First-principles data

According to hybrid DFT (HSE06), monoclinic cesium vanadium sulfide (CsVS$_{2}$) (C2/c, no. 15) has a calculated band-gap energy of 1.59 eV.
At the hybrid DFT (HSE06) level, trigonal sodium bismuth manganese fluoride (NaBiMnF$_{6}$) (P-31c, no. 163) shows a calculated band-gap energy of 4.78 eV.
According to hybrid DFT (HSE06), monoclinic C$_{2}$H$_{8}$N$_{6}$NiS$_{2}$ (P2$_{1}$/c, no. 14) has a calculated band-gap energy of 3.63 eV.
At the hybrid DFT (HSE06) level, tetragonal cesium lithium zinc telluride (CsLiZnTe$_{2}$) (I-4m2, no. 119) shows a calculated band-gap energy of 2.49 eV.
At the hybrid DFT (HSE06) level, monoclinic cesium uranium bromide (CsUBr$_{5}$) (C2/c, no. 15) shows a calculated band-gap energy of 3.18 eV.
According to r2SCAN+rVV10, rhombohedral rubidium cerium plutonium sulfide (Rb$_{4}$CePu$_{3}$S$_{8}$) (R-3m, no. 166) has a calculated band-gap energy of 0.36 eV.
At the hybrid DFT (HSE06) level, Mg3MnO4 (Cmmm) shows a calculated band-gap energy of 3.88 eV.
According to hybrid DFT (HSE06), Ag3TaF8 (C222) has a calculated band-gap energy of 3.40 eV.
At the hybrid DFT (HSE06) level, triclinic Rb$_{4}$GeTcS$_{6}$ (P1, no. 1) shows a calculated band-gap energy of 2.02 eV.
At the hybrid DFT (HSE06) level, orthorhombic scandium(III) telluride (Sc$_{2}$Te$_{3}$) (Immm, no. 71) shows a calculated band-gap energy of 0.58 eV.
According to hybrid DFT (HSE06), tetragonal RbIF$_{8}$ (P4/nmm, no. 129) has a calculated band-gap energy of 3.96 eV.
At the DFT (r2SCAN) level, Sc3Zn (Immm) shows a calculated band-gap energy of 0.00 eV.